r2SCAN+rVV10 run on La,Y-codoped m-Hf0.5Zr0.5O2 (P21/c), 6.25% La and 6.25% Y per cation site, compensating V_O on 3.12% of O sites, stress-free, Hf14Zr14La2Y2O62 SQS supercell, one configuration finished: theoretical density = 7.645 g/cc, effective polar phonon frequency = 324 1/cm
r2SCAN+rVV10 run on oxygen-deficient monoclinic HfO2 (P21/c) with La at a cation fraction of 6.25%, compensating vacancies at 1.56% of the oxygen positions and plane-by-plane dopant filling of contiguous cation planes normal to the polar cell's b axis, Hf30La2O63 cell at its equilibrium lattice parameters finished: theoretical density = 9.912 g/cc, effective polar phonon frequency = 330 1/cm
PBEsol run on RuAl in Pm-3m, antisite disorder, long-range order parameter 0.91, where 1 is ordered and 0 random, begun with parallel moments finished: calculated density = 7.99 g/cc, relative volume difference from the pristine crystal with the same number of sites (uncertain by 0.5 percentage points or more) = 0.8 %
PBEsol run on Al3Sc in Pm-3m, Ta randomly substituted for Sc, 2.9 defects per 100 lattice sites, i.e. 12% of the Sc sublattice finished: calculated density = 3.52 g/cc, relative volume difference from the pristine crystal with the same number of sites (uncertain by 0.5 percentage points or more) = -1.3 %
PBEsol run on NiAl in Pm-3m, randomly placed Cu atoms on Ni sites, 6.1 per 100 lattice sites, or 12% of the Ni sites finished: calculated density = 6.06 g/cc, relative volume difference from the pristine crystal with the same number of sites (uncertain by 0.5 percentage points or more) = 1.3 %
rev-vdW-DF2 run on Os3(CO)9Se2(s), molecular crystal, SG P-1, 2 f.u./primitive cell finished: crystal density = 4.074 g/cc, lowest optic mode frequency at the Brillouin-zone centre = 20 1/cm
rev-vdW-DF2 run on solid Mn(C5H5)(C3H2F2)(CO)2 (C3H2F2 has SMILES C=C=C(F)F), molecular crystal, SG P-1, 2 f.u./primitive cell finished: crystal density = 1.785 g/cc, lowest optic mode frequency at the Brillouin-zone centre = 34 1/cm